PBEsol predicts that Ag3AuHg4S4 (P-1) (remark: doubtful: it relaxed to a cell whose proportions differ from the given one's by over 8%) has an E_f of -0.08 eV atom⁻¹.
MGGAC gives SbAsP6 (R3) a theoretical band gap E_g of 1.24 eV.
optB88-vdW predicts that Te substituting for Se (Te_{Se}) (site 4 of 7) in W3TaSSe7 (Cm) (dopant: Te, 7.14%) (remark: doubtful: the cells may differ in a second way, such as a distortion that only some of them made, so their differences needn't come from the stated change) has an electronic DOS in a window of about ±0.4 eV centered on the Fermi energy of 0.244 states/eV per atom.
HSE06 predicts that WMoBa3O9 (R3c) has a V/N of 14.9 Å^3/atom.
MACE-MPA-0 (machine-learned potential) gives the (101) surface of NbV4Pt5 (P4/mmm) (10.7 Å film) a γ_surf of 2.32 J/m^2.
r2SCAN+rVV10 gives the (11-20) surface of CdIn4As4Se (R3m) (8.6 Å film) an E_vac − E_VBM of 5.27 eV.
r²SCAN gives O substituting for N (O_{N}) (site 2 of 3) in Hf5ScN5 (P-1) (substituted fraction x = 1/15) an electronic DOS in a window of about ±0.4 eV centered on the Fermi energy of 0.318 states/eV per atom.
r2SCAN+rVV10 gives Al substituting for Si (Al_{Si}) (next to 3 Co and 6 Zr) in CoZrSi (P2_1/m) (substituted fraction x = 1/12) (remark: doubtful: the average over energy may be far from the value at the Fermi level itself, and can even change the other way) an electronic DOS in a window of about ±0.4 eV centered on the Fermi energy of 0.643 states/eV per atom.
HSE06 predicts that I substituting for Se (I_{Se}) (site 3 of 3) in MgSe (R3m) (substituted fraction x = 1/12) has a theoretical widest band gap in the vicinity of the Fermi level of 2.315 eV, a theoretical E_gap (HOMO-LUMO) of 0.386 eV, a net μ_spin per cell of 0.999 μ_B and a maximum site-projected spin moment of 0.028 μ_B. Experimentally, undoped MgSe (zinc blende, F-43m) has a band gap of 4.05 eV (300 K).
HSE06 gives Co substituting for Si (Co_{Si}) in ε-FeSi-type NiSi (substituted fraction x = 1/16) (remark: doubtful: it includes the strain energy of another functional's geometry) an energy of substitution of -0.70 eV.
PBEsol predicts that a CuMgBa(1 0 1) slab (P4/nmm) (7.8 Å thick film) has a work function φ of 3.32 eV.
PBEsol predicts that RhAg6Au2 (Immm) has a V/N of 16.4 Å^3/atom.
AM05 gives an ordered GaP0.8As0.2(1 0 0) slab (I-4m2) (7.8 Å thick film) a CBM depth below vacuum of 3.89 eV.
r2SCAN+rVV10 predicts that AuCoF6 (P-1) has a V/N of 12.9 Å^3/atom.
r²SCAN gives neutral Hf on the In site (Hf_{In}) in InTi2Hf (P4/mmm) (32-atom supercell) an average outward breathing displacement of the defect's nearest neighbours of -0.013 angstrom and a greatest distance moved by any host atom of 0.020 angstrom.
LDA gives a CdPb2S3(1 0 0) slab (Imm2) (10.6 Å thick film) an E_vac − E_VBM of 4.65 eV.